Calculations on TaVB (Pnma) with r²SCAN yield an average net Bader charge per Ta atom of 1.00 e, an average net Bader charge per V atom of 0.68 e and an average net Bader charge per B atom of -1.68 e. Calculations on Ca<sub>6</sub>SbO<sub>8</sub> (Fm-3m) with r²SCAN yield a σ<sub>abs</sub>/V for a small spherical nanoparticle in water at λ = 400–700 nm of 5.9 μm²/μm³ and a σ<sub>abs</sub>/V for a small spherical nanoparticle in water at λ = 700–1350 nm of 0.97 μm²/μm³.